Calculated properties

[DFT-PBEsol] indium fluoride [Pm-3m], constrained to the ScF3 lattice: calculated min. direct gap = 5.194 eV; vs expt.: unstrained InF3 (R-3c): band gap = 8.2 eV
[PET-OMat-S (machine-learned potential)] Fe2ZrSn2 [I4/mmm]: lowest Γ-point phonon frequency excluding acoustic modes (imaginary reported as negative) = 77.60 cm^-1
[MS-B86bl] PbSnTeSe [Pmm2], under uniaxial strain of -1.5% in the [100] direction: strain energy per atom = 1.230 meV per atom, longitudinal stress in uniaxial tension (+) or compression (−) = -0.731 GPa
[DFT-r2SCAN] ordered Mg0.5Zn0.5O [P3m1]: crystal density = 4.273 g/cm³, average nearest-neighbor distance ⟨d_NN⟩ = 1.971 Å, a-axis length = 3.262 Å, cell length c = 5.130 Å, shortest Zn–X distance (X any atom) = 1.982 Å
[DFT-PBEsol] FeNi7 [P-6m2]: bulk modulus = 226 GPa
[rVV10] C18H10Cl2O2S2 [P21/c]: directionally averaged hole effective mass (harmonic mean) = 3.055 m_0
[DFT-r2SCAN] Hf2RuPdP2 [Pmm2]: total energy with respect to the I-42d-ordered phase = 3.360 meV per atom
[DFT-PBEsol] Li3TaSSe3 [R3m]: elastic tensor component C33 = 14.97 GPa, elastic tensor component C44 = 10.24 GPa, VRH Poisson's ratio = 0.270, longitudinal sound velocity v_l (polycrystalline) = 2.323 km/s, S-wave velocity of the polycrystalline material = 1.304 km/s, Debye temperature derived from elastic moduli = 140.3 K
[DFT-HSE06] ordered Cd0.8Hg0.2Se0.4Te0.6 [R3m], pressure: 4 GPa: calculated min. direct gap = 0.891 eV
[PET-OMat-S (machine-learned potential)] Ag2CdSTe [P3m1]: volume per atom = 25 Å^3/atom
[EAM (force field)] TaAu8 [I4/mmm] (remark: doubtful: it relaxed to a cell whose proportions differ from the given one's by over 8%): volume per atom = 18 Å^3/atom
[MACE-MPA-0 (machine-learned potential)] La2Ni3 [Cmce], under uniaxial strain of +2% in the [001] direction: strain energy per atom = 0.887 meV per atom, longitudinal stress in uniaxial tension (+) or compression (−) = 0.759 GPa
[DFT-r2SCAN] VWAs2 [Pmc21]: formation energy = -0.3 eV/atom
[N12-SX] zinc tantalate [P42/mnm]: calculated energy band gap = 4.7 eV; vs expt.: ZnTa2O6 (Pbcn): band gap = 4.36 eV
[DFT-r2SCAN] Sr2V3O8 [C2/m]: volume per atom = 13 Å^3/atom
[DFT-PBEsol] Zn2STe [R3m] (remark: doubtful: the gap is so narrow that the bands may be inverted): directionally averaged hole effective mass (harmonic mean) = 0.210 m_0
[DFT-r2SCAN] MoRu6 [C2/m], under biaxial strain of -1.6% in the (001) plane: D(E) averaged from about 0.2 eV below to about 0.2 eV above E_F = 0.998 states/eV per atom, strain energy per atom = 12.56 meV per atom, average in-plane stress (σ_xx + σ_yy)/2 (tensile > 0) = -9.217 GPa
[DFT (LDA)] carbon disulfide [P42/mnm], pressure: 4.5 GPa: lowest Γ-point phonon frequency excluding acoustic modes (imaginary reported as negative) = 92.90 cm^-1
[BEEF-vdW] CrPt2Zn [P4/mmm]: volume per atom = 15 Å^3/atom
[vdW-DF3-opt1] tetragonal chromium monoboride, pressure: 10 GPa: D(E) averaged from about 0.2 eV below to about 0.2 eV above E_F = 0.500 states/eV per atom
[DFT-r2SCAN] RbUO3Cl [P21/m]: shortest Rb–neighbor distance in the first coordination shell = 2.851 Å, longest Rb–X distance (X = first-shell neighbor) = 3.649 Å
[DFT-PBEsol] VIrCoGe [P4mm]: volume per atom = 13 Å^3/atom
[DFT-HSE06] BaBiSe2F [P4/nmm]: calculated energy band gap = 1.1 eV
[MS1] ordered Mg0.5Cd0.5S [P3m1], under biaxial strain of -1% in the (10-10) plane: conduction-band effective mass = 0.23 m_0